First-principles data

Sb2SeTe2, atomically thin sheet / HSE (remark: doubtful) / E_vac − E_CBM 4.72 eV
BiSnSbTe4, atomically thin sheet, in-plane uniaxial ε = +3%, ⊥ shortest lattice translation / DFT-LDA / E_vac − E_CBM 4.87 eV
ReWNbS6, atomically thin sheet, biaxially strained in plane by +3.6% / DFT-LDA / E_vac − E_CBM 5.20 eV
hafnium nitride bromide, atomically thin sheet, biaxially strained in plane by +2% / revTPSS / E_vac − E_CBM 4.33 eV
lead(IV) fluoride, atomically thin sheet / DFT-LDA / E_vac − E_CBM 7.91 eV
antimony tritelluride, atomically thin sheet, biaxially strained in plane by +3% / GGA-PBEsol / E_vac − E_CBM 4.76 eV
Mo3WO12, atomically thin sheet / HSEsol (remark: doubtful) / E_vac − E_CBM 8.02 eV
bismuth trisulfide, atomically thin sheet, biaxially strained in plane by +1% / WC / E_vac − E_CBM 5.75 eV